Computed values

formula, symmetry, theory, remark, result
tetragonal Sc2AgAl2, P4/mbm, r2SCAN, "metallic, and in good metals electrons carry most of the heat", K/μ 1.70; longitudinal wave velocity 5.93 km/s; transverse speed of sound 3.41 km/s; average speed of sound 3.78 km/s; Debye temperature θD 418 K; minimum lattice contribution to the thermal conductivity 0.98 W m-1 K-1
CrVO4-type TlPO4, -, r2SCAN with spin–orbit coupling, -, magnitude of the valence-band spin splitting 0.00 meV; coefficient α of the SOC-induced valence-band spin splitting 0.00 eV Å; conduction band spin-splitting energy 0.00 meV; spin-splitting coefficient α for conduction electrons 0.00 eV Å